Q: What does optB88-vdW give for CoIrScGe (space group F-43m) (external pressure of 5 GPa)?
A: The magnetic moment is 0.25 μB/atom.